r2SCAN run on HfNi₂Rh (P4/mmm, no. 123) finished: nearest-neighbour Hf–Rh distance = 2.65 Å, shortest Ni–Ni distance = 2.65 Å
r2SCAN shifted to the HSE06 gap run on K₂O₉Ti₄ (C2/m, no. 12) finished: direct absorption edge (α = 1 μm⁻¹) = 4.88 eV, theoretical E_onset − Eg = 0.07 eV, direct absorption edge (α = 10 μm⁻¹) = 5.20 eV, optical absorption coefficient for vertical transitions at a wavelength of 589 nm = 0.00 per μm, maximum theoretical PV efficiency for a 0.5-micrometer-thick absorber (direct absorption only) = 0.0 %
r2SCAN+rVV10 run on Ce₃LiNa₄Se₈ (R3̄m, no. 166) finished: average Bader charge of Na = 0.86 e, average Bader charge of Li = 0.91 e, average Bader charge of Ce = 1.85 e, average Bader charge of Se = -1.24 e
r2SCAN run on Fe₃Ir (R3̄m, no. 166) finished: real permittivity ε′ at 633 nm = -5.8, imaginary part of the dielectric constant at a wavelength of 633 nm = 21
r2SCAN+U run on FOV (Pnma, no. 62) finished: electron DOS effective mass = 7.2 m0, effective density of states at the conduction band edge at room temperature = 4.9e+20 cm⁻³, E(next same-spin CB) − E(lowest CB) = 0.00 eV, separation between Ec↑ and Ec↓ = 1.18 eV, mh = 3.9 m0, hole DOS mass mdh = 4.6 m0
r2SCAN run on CGe₃Ta₅ (P6₃/mcm, no. 193) finished: absorption cross section per unit volume of a small sphere in water from 400 to 700 nm = 12 μm²/μm³, absorption cross section per unit volume of a small sphere in water from 700 to 1350 nm = 4.2 μm²/μm³
r2SCAN run on CuPd₂W (P4/mmm, no. 123) finished: bare intraband plasma frequency ħω_p = 6.02 eV, minimum unscreened plasma energy over polarizations = 5.58 eV, energy of the lowest-lying plasmon = 22.70 eV, quasi-static Q_LSPR (−ε1/ε2) at 633 nm = 0.03, solar absorptance of an opaque sample = 35 %, daylight transmittance of a 10 nm film = 17 %
r2SCAN+rVV10 run on C₃₂H₃₄N₄O₆ (P1̄, no. 2) finished: E(VB) − E(VB−1) = 0.01 eV